{"compound": "Hg2Zn4S3Se3", "space_group": "P3m1", "method": "LDA", "mean atomic volume [A^3/atom]": 22.0}
{"compound": "In5N3P2", "space_group": "R3m", "method": "HSE06", "mean atomic volume [A^3/atom]": 19.1}
{"compound": "MgSc2ZrO", "space_group": "P4/mmm", "method": "HISS", "mean atomic volume [A^3/atom]": 17.9}
{"compound": "B1 GeC", "method": "PBEsol+D3(BJ)", "mean atomic volume [A^3/atom]": 10.1}